At the PBEsol level, ordered Sn0.5Ge0.5Te2 (space group P-42c) shows a crystallographic density D_x of 5.721 g/cm3, a ⟨d_NN⟩ of 2.639 Å, a cell length a of 5.998 Å, a c lattice constant of 11.32 Å and a mean Te-site bond distance (CN = 2) of 2.695 Å.
At the r2SCAN level, CuAg2Sn4 (space group C2/m) shows a crystallographic density D_x of 8.093 g/cm3, a ⟨d_NN⟩ of 2.734 Å, a cell length a of 12.90 Å, a b-axis length of 4.300 Å, a c lattice constant of 5.820 Å and a β angle of the conventional unit cell of 106.5 degrees.
At the PBEsol level, Na3BrI2 (space group Cm) (Cm order with 50% unlike pairs) shows a crystallographic density D_x of 2.755 g/cm3, a ⟨d_NN⟩ of 2.915 Å, a cell length a of 8.371 Å, a b-axis length of 14.57 Å, a c lattice constant of 8.412 Å and a β angle of the conventional unit cell of 108.9 degrees.
According to r2SCAN+D3(BJ), AsSb (space group P21/m) has a crystallographic density D_x of 5.537 g/cm3, a ⟨d_NN⟩ of 2.606 Å, a cell length a of 4.599 Å, a b-axis length of 3.845 Å, a c lattice constant of 6.672 Å and a β angle of the conventional unit cell of 91.25 degrees. Experiment gives AsSb (allemontite, R-3m) a density of 6 g/cm³.
At the HSE06 level, ordered Cs0.25Rb0.75Na0.5Li0.5Te (space group Fmm2) shows a crystallographic density D_x of 3.676 g/cm3, a ⟨d_NN⟩ of 3.270 Å, a cell length a of 10.25 Å, a b-axis length of 10.27 Å, a c lattice constant of 16.48 Å and a mean Cs-site bond distance (CN = 9) of 3.836 Å.
At the PBEsol level, ordered Mg0.5Hg0.5Se0.5Te0.5 (space group Pmm2) shows a crystallographic density D_x of 5.852 g/cm3, a ⟨d_NN⟩ of 2.662 Å, a cell length a of 4.451 Å, a b-axis length of 4.472 Å, a c lattice constant of 6.151 Å and a mean Mg-site bond distance (CN = 4) of 2.681 Å.
According to r2SCAN, Cr2GaN (space group R-3m) has a crystallographic density D_x of 6.645 g/cm3, a ⟨d_NN⟩ of 2.184 Å, a cell length a of 2.911 Å, a c lattice constant of 19.18 Å and a shortest interatomic distance involving Ga of 2.665 Å. Measurements on Cr2GaN (hexagonal, P63/mmc) find a density of 6.82 g/cm³ (calculated from lattice parameters).
At the r2SCAN level, WN2 (space group R-3m) (remark: doubtful) shows a crystallographic density D_x of 12.01 g/cm3. Measurements on WN2 (hexagonal) find a density of 7700 kg/m³.
At the r2SCAN level, V2PdLi (space group P4/mmm) shows a crystallographic density D_x of 6.796 g/cm3, a ⟨d_NN⟩ of 2.437 Å, a cell length a of 3.446 Å, a c lattice constant of 4.428 Å and a mean Li-site bond distance (CN = 12) of 2.683 Å.
At the r2SCAN level, galena (PbS) (space group Fm-3m) ((110) plane strained biaxially by +0.5%) shows a crystallographic density D_x of 7.405 g/cm3, a ⟨d_NN⟩ of 2.989 Å, a min. S–1NN distance of 2.989 Å, a maximum distance from S to its first-shell neighbors of 3.002 Å and a strain perpendicular to the (110) plane of -0.376 %. As measured, unstrained PbS (rock salt, Fm-3m) has a density of 7.6 g/cm³ (300 K).
According to r2SCAN+D3(BJ), C4H6Se (space group C2/c) has a crystallographic density D_x of 1.841 g/cm3, a ⟨d_NN⟩ of 1.189 Å, a b-axis length of 7.431 Å, a c lattice constant of 9.700 Å, a β angle of the conventional unit cell of 100.3 degrees and a Se-site bond distance averaged over the first neighbor shell of 1.764 Å.
At the r2SCAN level, W2NiAl3 (space group R-3m) shows a crystallographic density D_x of 10.32 g/cm3, a ⟨d_NN⟩ of 2.499 Å, a cell length a of 4.992 Å, a c lattice constant of 11.35 Å and a mean Ni-site bond distance (CN = 6) of 2.378 Å.